Computed values

Q: What does GGA-PBEsol give for Fe_Ru in AsMgRu (space group P4/nmm) (substitution level 1/8)?
A: The density of electronic states g(E) within roughly 0.4 eV on either side of the Fermi level is 0.517 states/eV per atom.

Q: What does r²SCAN give for a neutral O interstitial in PtZn3 (space group Pm-3m) (32-atom cell) (remark: doubtful)?
A: The density of electronic states g(E) within roughly 0.4 eV on either side of the Fermi level is 0.235 states/eV per atom.

Q: What does GGA-PBEsol give for Au_Ti in B11 AgTi (substitution level 1/16)?
A: The density of electronic states g(E) within roughly 0.4 eV on either side of the Fermi level is 0.684 states/eV per atom.

Task: estimate the WC result for Nb2Ru3Ni3Al4 (space group P1).
Answer: density of electronic states g(E) within roughly 0.4 eV on either side of the Fermi level 0.557 states/eV per atom

Q: What does r2SCAN+rVV10 give for Hf2Nb2S5Te3 (space group Pm)?
A: The density of electronic states g(E) within roughly 0.4 eV on either side of the Fermi level is 0.477 states/eV per atom.

Task: estimate the GGA-PBEsol result for Y_U in Ge2Ni2U (space group I4/mmm) (substitution level 1/6).
Answer: density of electronic states g(E) within roughly 0.4 eV on either side of the Fermi level 1.517 states/eV per atom, spin polarisation of the electronic states near the Fermi level 9.03 %, net spin magnetization integrated over the cell 2.122 μB and maximum local spin moment 1.790 μB

Task: estimate the LDA result for a neutral Hf vacancy in HfPd5Cu2 (space group C2/m) (32-atom cell).
Answer: density of electronic states g(E) within roughly 0.4 eV on either side of the Fermi level 0.778 states/eV per atom

Q: What does GGA-PBEsol give for ScZrRu2 (space group Fm-3m) (remark: doubtful: the average over energy may be far from the value at the Fermi level itself, and can even change the other way)?
A: The density of electronic states g(E) within roughly 0.4 eV on either side of the Fermi level is 0.505 states/eV per atom.

Task: estimate the SOGGA11 result for Mn_Al in B2 AlCo (3.12% Mn doping).
Answer: density of electronic states g(E) within roughly 0.4 eV on either side of the Fermi level 0.556 states/eV per atom, spin polarisation of the electronic states near the Fermi level 8.27 %, net spin magnetization integrated over the cell 5.098 μB and maximum local spin moment 3.037 μB

Task: estimate the r²SCAN result for La_Ba in Ba2MgSi4Zn3 (space group P-4m2) (substitution level 1/8).
Answer: density of electronic states g(E) within roughly 0.4 eV on either side of the Fermi level 0.215 states/eV per atom

Q: What does r2SCAN+rVV10 give for V_Sc^× (next to 2 S and 4 Se) in SSc5Se4 (space group I4/m) (cell size N_atoms = 30) (remark: doubtful: the average over energy may be far from the value at the Fermi level itself, and can even change the other way)?
A: The density of electronic states g(E) within roughly 0.4 eV on either side of the Fermi level is 0.502 states/eV per atom.

Q: What does mTASK give for v_V^× in Al8ScV4 (space group I4/mmm) (cell size N_atoms = 26)?
A: The density of electronic states g(E) within roughly 0.4 eV on either side of the Fermi level is 0.579 states/eV per atom.

Task: estimate the r2SCAN+rVV10 result for Mg substituting for Sn in D019 Fe3Sn (space group P63/mmc) (1 in 6).
Answer: density of electronic states g(E) within roughly 0.4 eV on either side of the Fermi level 0.516 states/eV per atom, spin polarisation of the electronic states near the Fermi level -31.01 % and maximum local spin moment 2.769 μB

Q: What does WC give for BaSi8Sr3 (space group P-3m1)?
A: The density of electronic states g(E) within roughly 0.4 eV on either side of the Fermi level is 0.249 states/eV per atom.

Task: estimate the HSE result for Cu_Pt^× (next to 4 Cu and 8 Pt) in L13 CuPt3 (cell size N_atoms = 32).
Answer: density of electronic states g(E) within roughly 0.4 eV on either side of the Fermi level 0.600 states/eV per atom

Task: estimate the HSE result for Al6CuNiRh4 (space group C2/m) (remark: doubtful: the cells may differ in a second way, such as a distortion that only some of them made, so their differences needn't come from the stated change).
Answer: density of electronic states g(E) within roughly 0.4 eV on either side of the Fermi level 0.254 states/eV per atom

Task: estimate the r²SCAN result for O_N (next to 3 Ta and 3 Ti) in Al2N2TaTi3 (space group P3m1) (substitution level 1/8).
Answer: density of electronic states g(E) within roughly 0.4 eV on either side of the Fermi level 0.435 states/eV per atom

Q: What does HSE03 give for Au2CNV4 (space group P-3m1)?
A: The density of electronic states g(E) within roughly 0.4 eV on either side of the Fermi level is 0.515 states/eV per atom.

Q: What does HISS give for V_Te^× (next to 5 Ag and 1 Sb) in Ag3SbTe4 (space group C2/m) (cell size N_atoms = 24)?
A: The density of electronic states g(E) within roughly 0.4 eV on either side of the Fermi level is 0.364 states/eV per atom.

Q: What does GGA-PBEsol give for Cd_Mg (site 2 of 2) in Mg3O2Sc9 (space group P-3m1) (substitution level 1/6)?
A: The density of electronic states g(E) within roughly 0.4 eV on either side of the Fermi level is 0.963 states/eV per atom.

Q: What does HSE give for Fe2Sn13 (space group P-1)?
A: The density of electronic states g(E) within roughly 0.4 eV on either side of the Fermi level is 0.350 states/eV per atom.

Task: estimate the r2SCAN+D3(BJ)-ATM result for Al2CuZr (space group P4/mmm).
Answer: density of electronic states g(E) within roughly 0.4 eV on either side of the Fermi level 0.377 states/eV per atom

Q: What does r²SCAN give for Ge_C (site 1 of 3) in C5Zr6 (space group C2/m) (substitution level 1/15)?
A: The density of electronic states g(E) within roughly 0.4 eV on either side of the Fermi level is 0.268 states/eV per atom.

Task: estimate the HISS result for Ca_Ba in AuBa2Sr (space group P4/mmm) (substitution level 1/16).
Answer: density of electronic states g(E) within roughly 0.4 eV on either side of the Fermi level 0.889 states/eV per atom